GeS2 (P42/nmc) / r²SCAN+rVV10 / rms atomic displacement of germanium per Cartesian direction at 0 K: 0.043 Å / rms atomic displacement of sulfur per Cartesian direction at 0 K: 0.054 Å
Na2MnGe2Se6 (I4/mcm) / r²SCAN+rVV10 / rms atomic displacement of sodium per Cartesian direction at 0 K: 0.092 Å / rms atomic displacement of manganese per Cartesian direction at 0 K: 0.055 Å / rms atomic displacement of germanium per Cartesian direction at 0 K: 0.044 Å / rms atomic displacement of selenium per Cartesian direction at 0 K: 0.049 Å
Ca2Sc2Si2O (I4/mmm) / r2SCAN / rms atomic displacement of calcium per Cartesian direction at 0 K: 0.053 Å / rms atomic displacement of scandium per Cartesian direction at 0 K: 0.045 Å / rms atomic displacement of silicon per Cartesian direction at 0 K: 0.052 Å / rms atomic displacement of oxygen per Cartesian direction at 0 K: 0.057 Å
Mg2SeS (I-42d) / r2SCAN / rms atomic displacement of magnesium per Cartesian direction at 0 K: 0.060 Å / rms atomic displacement of selenium per Cartesian direction at 0 K: 0.046 Å / rms atomic displacement of sulfur per Cartesian direction at 0 K: 0.054 Å
barium iron titanium oxide (Ba4FeTi2O10) (Cmce) / r²SCAN+U / rms atomic displacement of barium per Cartesian direction at 0 K: 0.037 Å / rms atomic displacement of iron per Cartesian direction at 0 K: 0.036 Å / rms atomic displacement of titanium per Cartesian direction at 0 K: 0.038 Å / rms atomic displacement of oxygen per Cartesian direction at 0 K: 0.060 Å
CrB-type calcium monosilicide / r2SCAN / rms atomic displacement of calcium per Cartesian direction at 0 K: 0.051 Å / rms atomic displacement of silicon per Cartesian direction at 0 K: 0.053 Å
gadolinium iron oxide (Gd3FeO6) (Cmc21) / r²SCAN+U / rms atomic displacement of gadolinium per Cartesian direction at 0 K: 0.031 Å / rms atomic displacement of iron per Cartesian direction at 0 K: 0.039 Å / rms atomic displacement of oxygen per Cartesian direction at 0 K: 0.056 Å
CuFe2(AsO4)2(OH)2 (P-1) / r²SCAN+U / rms atomic displacement of copper per Cartesian direction at 0 K: 0.043 Å / rms atomic displacement of iron per Cartesian direction at 0 K: 0.040 Å / rms atomic displacement of hydrogen per Cartesian direction at 0 K: 0.136 Å / rms atomic displacement of arsenic per Cartesian direction at 0 K: 0.035 Å / rms atomic displacement of oxygen per Cartesian direction at 0 K: 0.059 Å
Ga2GeO4F2 (Pnma) / r2SCAN / rms atomic displacement of gallium per Cartesian direction at 0 K: 0.036 Å / rms atomic displacement of germanium per Cartesian direction at 0 K: 0.033 Å / rms atomic displacement of oxygen per Cartesian direction at 0 K: 0.052 Å / rms atomic displacement of fluorine per Cartesian direction at 0 K: 0.060 Å
CaAlSiN3 (calcium aluminum silicon nitride) (P21) / r2SCAN / rms atomic displacement of calcium per Cartesian direction at 0 K: 0.047 Å / rms atomic displacement of aluminum per Cartesian direction at 0 K: 0.042 Å / rms atomic displacement of silicon per Cartesian direction at 0 K: 0.039 Å / rms atomic displacement of nitrogen per Cartesian direction at 0 K: 0.052 Å
Cr2SiO4 (Fddd) / r²SCAN+U / rms atomic displacement of chromium per Cartesian direction at 0 K: 0.043 Å / rms atomic displacement of silicon per Cartesian direction at 0 K: 0.040 Å / rms atomic displacement of oxygen per Cartesian direction at 0 K: 0.055 Å
lithium lanthanum gold oxide (LiLa4AuO8) (Cmmm) / r2SCAN / rms atomic displacement of lithium per Cartesian direction at 0 K: 0.091 Å / rms atomic displacement of lanthanum per Cartesian direction at 0 K: 0.032 Å / rms atomic displacement of gold per Cartesian direction at 0 K: 0.029 Å / rms atomic displacement of oxygen per Cartesian direction at 0 K: 0.059 Å
β-ferrous sulphate / r²SCAN+U / rms atomic displacement of iron per Cartesian direction at 0 K: 0.046 Å / rms atomic displacement of sulfur per Cartesian direction at 0 K: 0.040 Å / rms atomic displacement of oxygen per Cartesian direction at 0 K: 0.060 Å
barium strontium gold phosphide (BaSrAuP) (F-43m) / r²SCAN+rVV10 / rms atomic displacement of barium per Cartesian direction at 0 K: 0.041 Å / rms atomic displacement of strontium per Cartesian direction at 0 K: 0.048 Å / rms atomic displacement of gold per Cartesian direction at 0 K: 0.043 Å / rms atomic displacement of phosphorus per Cartesian direction at 0 K: 0.059 Å
AuAsS (Pca21) / r²SCAN+rVV10 / rms atomic displacement of gold per Cartesian direction at 0 K: 0.035 Å / rms atomic displacement of arsenic per Cartesian direction at 0 K: 0.042 Å / rms atomic displacement of sulfur per Cartesian direction at 0 K: 0.051 Å
silver gold selenide (AgAuSe) (P21) / r²SCAN+rVV10 / rms atomic displacement of silver per Cartesian direction at 0 K: 0.050 Å / rms atomic displacement of gold per Cartesian direction at 0 K: 0.040 Å / rms atomic displacement of selenium per Cartesian direction at 0 K: 0.046 Å
Sm3NiAlS7 (P63) / r2SCAN / rms atomic displacement of samarium per Cartesian direction at 0 K: 0.036 Å / rms atomic displacement of nickel per Cartesian direction at 0 K: 0.047 Å / rms atomic displacement of aluminum per Cartesian direction at 0 K: 0.050 Å / rms atomic displacement of sulfur per Cartesian direction at 0 K: 0.051 Å
IrSiSe (P21/c) / r2SCAN / rms atomic displacement of iridium per Cartesian direction at 0 K: 0.026 Å / rms atomic displacement of silicon per Cartesian direction at 0 K: 0.043 Å / rms atomic displacement of selenium per Cartesian direction at 0 K: 0.035 Å
zirconium tantalum nitride (ZrTa2N) (P4/nmm) / r2SCAN / rms atomic displacement of zirconium per Cartesian direction at 0 K: 0.033 Å / rms atomic displacement of tantalum per Cartesian direction at 0 K: 0.028 Å / rms atomic displacement of nitrogen per Cartesian direction at 0 K: 0.052 Å
ThIrGa intermetallic (P-62m) / r2SCAN / rms atomic displacement of thorium per Cartesian direction at 0 K: 0.029 Å / rms atomic displacement of iridium per Cartesian direction at 0 K: 0.033 Å / rms atomic displacement of gallium per Cartesian direction at 0 K: 0.042 Å
cesium vanadium bromide (Cs3V2Br9) (P63/mmc) / r²SCAN+U+rVV10 / rms atomic displacement of cesium per Cartesian direction at 0 K: 0.051 Å / rms atomic displacement of vanadium per Cartesian direction at 0 K: 0.048 Å / rms atomic displacement of bromine per Cartesian direction at 0 K: 0.053 Å
barium silver arsenide (Ba2AgAs) (Fm-3m) / r²SCAN+rVV10 / rms atomic displacement of barium per Cartesian direction at 0 K: 0.044 Å / rms atomic displacement of silver per Cartesian direction at 0 K: 0.053 Å / rms atomic displacement of arsenic per Cartesian direction at 0 K: 0.049 Å
6R-TaSe2 (R3m) / r²SCAN+rVV10 / rms atomic displacement of tantalum per Cartesian direction at 0 K: 0.032 Å / rms atomic displacement of selenium per Cartesian direction at 0 K: 0.038 Å
melilite-type K2CoV2O7 / r²SCAN+U / rms atomic displacement of potassium per Cartesian direction at 0 K: 0.066 Å / rms atomic displacement of cobalt per Cartesian direction at 0 K: 0.047 Å / rms atomic displacement of vanadium per Cartesian direction at 0 K: 0.043 Å / rms atomic displacement of oxygen per Cartesian direction at 0 K: 0.069 Å
manganese platinum tin oxide (MnPtSnO6) (P42nm) / r²SCAN+U / rms atomic displacement of manganese per Cartesian direction at 0 K: 0.033 Å / rms atomic displacement of platinum per Cartesian direction at 0 K: 0.024 Å / rms atomic displacement of tin per Cartesian direction at 0 K: 0.029 Å / rms atomic displacement of oxygen per Cartesian direction at 0 K: 0.054 Å
half-Heusler DyNiBi / r2SCAN / rms atomic displacement of dysprosium per Cartesian direction at 0 K: 0.032 Å / rms atomic displacement of nickel per Cartesian direction at 0 K: 0.045 Å / rms atomic displacement of bismuth per Cartesian direction at 0 K: 0.030 Å
BaGe2 (Pnma) / r2SCAN / rms atomic displacement of barium per Cartesian direction at 0 K: 0.043 Å / rms atomic displacement of germanium per Cartesian direction at 0 K: 0.049 Å
Ca5In2P6 (Pbam) / r2SCAN / rms atomic displacement of calcium per Cartesian direction at 0 K: 0.053 Å / rms atomic displacement of indium per Cartesian direction at 0 K: 0.040 Å / rms atomic displacement of phosphorus per Cartesian direction at 0 K: 0.053 Å
Sr4OI6 (P63mc) / r²SCAN+rVV10 / rms atomic displacement of strontium per Cartesian direction at 0 K: 0.048 Å / rms atomic displacement of oxygen per Cartesian direction at 0 K: 0.061 Å / rms atomic displacement of iodine per Cartesian direction at 0 K: 0.046 Å
TaSb3S8 (R-3m) / r²SCAN+rVV10 / rms atomic displacement of tantalum per Cartesian direction at 0 K: 0.037 Å / rms atomic displacement of antimony per Cartesian direction at 0 K: 0.041 Å / rms atomic displacement of sulfur per Cartesian direction at 0 K: 0.055 Å
MnGa2AlS6 (C2/c) / r2SCAN / rms atomic displacement of manganese per Cartesian direction at 0 K: 0.046 Å / rms atomic displacement of gallium per Cartesian direction at 0 K: 0.042 Å / rms atomic displacement of aluminum per Cartesian direction at 0 K: 0.054 Å / rms atomic displacement of sulfur per Cartesian direction at 0 K: 0.052 Å
Sn3(P2O7)2 (P21/c) / r2SCAN / rms atomic displacement of tin per Cartesian direction at 0 K: 0.040 Å / rms atomic displacement of phosphorus per Cartesian direction at 0 K: 0.043 Å / rms atomic displacement of oxygen per Cartesian direction at 0 K: 0.061 Å